Computed values

CaSiCl6 (space group #225); PET-MAD-S 1.6 (machine-learned potential); G_VRH: 8.81 GPa; aggregate Young's modulus Y (VRH): 24.12 GPa; second-order elastic constant C11: 71.41 GPa; second-order elastic constant C12: 10.37 GPa; second-order elastic constant C44: 2.48 GPa; Poisson's ratio (Voigt–Reuss–Hill average): 0.369
CaAuBi (space group P63/mmc); rev-vdW-DF2; G_VRH: 11.13 GPa; aggregate Young's modulus Y (VRH): 30.94 GPa; second-order elastic constant C11: 95.63 GPa; second-order elastic constant C12: 86.56 GPa; second-order elastic constant C13: 19.60 GPa; second-order elastic constant C33: 46.82 GPa
In3Rh2Ru (space group #139), I4/mmm order with 67% unlike pairs; PET-MAD-S 1.6 (machine-learned potential); G_VRH: 73.77 GPa; aggregate Young's modulus Y (VRH): 189.8 GPa; max. Γ phonon freq. (computed cell): 210.2 cm^-1; energy per atom referenced to the P4/mmm atomic arrangement: -14.61 meV atom⁻¹; Poisson's ratio (Voigt–Reuss–Hill average): 0.286; polycrystalline longitudinal elastic wave velocity v_l: 4.744 km/s
ScY3O6 (space group #148); PBEsol; G_VRH: 66.37 GPa; aggregate Young's modulus Y (VRH): 174.3 GPa; second-order elastic constant C11: 262.8 GPa; second-order elastic constant C12: 96.37 GPa; second-order elastic constant C13: 120.1 GPa
PrTeCl (space group #129); PBEsol; G_VRH: 30.77 GPa; aggregate Young's modulus Y (VRH): 78.96 GPa; second-order elastic constant C11: 90.06 GPa; second-order elastic constant C12: 49.24 GPa; second-order elastic constant C13: 39.17 GPa; second-order elastic constant C33: 110.8 GPa
CuAg3Al3 (space group R3m); PET-OMat-S (machine-learned potential); G_VRH: 30.04 GPa; aggregate Young's modulus Y (VRH): 81.34 GPa; second-order elastic constant C11: 127.9 GPa; second-order elastic constant C12: 73.90 GPa; second-order elastic constant C13: 63.92 GPa; second-order elastic constant C33: 181.7 GPa
Ga4InNAs4 (space group #160); PET-MAD-S 1.6 (machine-learned potential); G_VRH: 41.79 GPa; aggregate Young's modulus Y (VRH): 105.0 GPa; second-order elastic constant C11: 136.4 GPa; second-order elastic constant C12: 42.21 GPa; second-order elastic constant C13: 35.19 GPa; second-order elastic constant C33: 149.8 GPa
In2PbC (space group P63/mmc), on the lattice of In2SnC; PET-OMAD-S (machine-learned potential); G_VRH: 33.50 GPa; aggregate Young's modulus Y (VRH): 88.28 GPa; second-order elastic constant C11: 146.5 GPa; second-order elastic constant C12: 57.29 GPa; second-order elastic constant C13: 47.68 GPa; second-order elastic constant C33: 130.4 GPa
Cu4S3Se (space group P-4m2); MACE-MPA-0 (machine-learned potential); G_VRH: 21.33 GPa; aggregate Young's modulus Y (VRH): 58.31 GPa; second-order elastic constant C11: 107.6 GPa; second-order elastic constant C12: 43.50 GPa; second-order elastic constant C13: 66.18 GPa; second-order elastic constant C33: 89.57 GPa
NiFe5Co4 (space group #10); EAM (force field) (remark: doubtful); G_VRH: 62.66 GPa; aggregate Young's modulus Y (VRH): 168.0 GPa; Poisson's ratio (Voigt–Reuss–Hill average): 0.340; polycrystalline longitudinal elastic wave velocity v_l: 5.567 km/s; aggregate shear-wave velocity V_S: 2.739 km/s; θ_D from the mean sound velocity: 406.8 K
Ca4SbBr5 (space group #12); SevenNet-l3i5 (machine-learned potential); G_VRH: 6.26 GPa; aggregate Young's modulus Y (VRH): 16.13 GPa; Poisson's ratio (Voigt–Reuss–Hill average): 0.288; polycrystalline longitudinal elastic wave velocity v_l: 2.534 km/s; aggregate shear-wave velocity V_S: 1.382 km/s; θ_D from the mean sound velocity: 140.9 K
Ga2Mn2Sc2C (space group #12); MACE-MPA-0 (machine-learned potential); G_VRH: 49.82 GPa; aggregate Young's modulus Y (VRH): 127.4 GPa; Poisson's ratio (Voigt–Reuss–Hill average): 0.279; polycrystalline longitudinal elastic wave velocity v_l: 5.356 km/s; aggregate shear-wave velocity V_S: 2.965 km/s; θ_D from the mean sound velocity: 401.4 K